B2Te3 (R-3c); HSE06@PBE; theoretical energy gap: 0.96 eV
iron telluride (Fm-3m); rev-vdW-DF2 (remark: not the ground state); theoretical energy gap: 0.00 eV
CaO6Sn2Sr (P4/mmm); HSE06@PBE; theoretical energy gap: 2.92 eV
Sn2Ge5Si (I-42m), +2% biaxial strain in the (001) plane; B3PW91; theoretical energy gap: 0.44 eV